Simulation summary

[DFT-PBEsol] SnSi3 (R3m), -0.75% biaxial strain in the (0001) plane: E_strain = 1.238 meV/atom, mean in-plane normal stress in the tension-positive convention = -1.161 GPa
[GFN1-xTB (tight binding)] Al5P4As (I-4), -2.4% uniaxial strain parallel to [001]: E_strain = 2.426 meV/atom, tension-positive uniaxial stress = -1.457 GPa
[Stillinger-Weber (force field)] cadmium zinc sulfide CdZnS2 (P3m1), +1% (0001) biaxial strain: E_strain = 2.129 meV/atom, mean in-plane normal stress in the tension-positive convention = 1.523 GPa
[PET-OMat-S (machine-learned potential)] SnGe5N8 (Pm), +1.2% (001) biaxial strain: E_strain = 3.095 meV/atom, mean in-plane normal stress in the tension-positive convention = 3.089 GPa
[DFT-PBE] sodalite-type tetracalcium trialuminate, -3% (001) biaxial strain: E_strain = 11.22 meV/atom, mean in-plane normal stress in the tension-positive convention = -3.891 GPa
[DFT-PBEsol] rutile SnO2 (P42/mnm), +1.5% uniaxial strain along [100]: E_strain = 0.910 meV/atom, tension-positive uniaxial stress = 1.710 GPa
[PET-MAD-S 1.6 (machine-learned potential)] MgO (Fm-3m), +3% uniaxial strain along [111]: E_strain = 9.290 meV/atom, tension-positive uniaxial stress = 10.61 GPa
[PET-OMAD-S (machine-learned potential)] cadmium magnesium zinc oxide CdMg2ZnO4 (Amm2), -1.2% (001) biaxial strain: E_strain = 2.178 meV/atom, mean in-plane normal stress in the tension-positive convention = -2.151 GPa
[PBE+D3(BJ)] W4S3Se5 (P3m1), (0001) in-plane biaxial strain of +2%, no out-of-plane cell relaxation: E_strain = 11.47 meV/atom, mean in-plane normal stress in the tension-positive convention = 4.871 GPa
[PET-OMAD-S (machine-learned potential)] tantalum pentoxide (Pmmn), -1.5% uniaxial strain parallel to [010] (remark: doubtful): E_strain = 2.454 meV/atom, tension-positive uniaxial stress = -3.660 GPa
[MACE-MPA-0+D3(BJ) (machine-learned potential)] LuScTa2O8 (P2), -1.5% biaxial strain in the (001) plane: E_strain = 4.752 meV/atom, mean in-plane normal stress in the tension-positive convention = -4.300 GPa
[MEAM (force field)] intermetallic Fe2Co3Ni3 (P-4m2), +1.5% [110]/[001] shear strain: E_strain = 0.793 meV/atom, shear stress component = 1.500 GPa